DFT results

According to GFN1-xTB (tight binding), ordered Si0.5Sn0.5 in P63mc (uniaxial strain ∥ [1-100]: +2%, transverse dimensions constant) has a lowest optical phonon at the zone centre (negative if imaginary) of 29.48 cm⁻¹.
At the WC level, Rh2ThSi2 in I4/mmm shows a density of states within about 0.2 eV of the Fermi level of 0.539 states/eV per atom.